Calculated properties

r2SCAN predicts that Co4Zn3Ge3 (P-3m1) has a ΔEf of -0.01 eV atom⁻¹. r2SCAN gives Pd2CuAg5 (P4/mmm) a ΔEf of -0.04 eV atom⁻¹.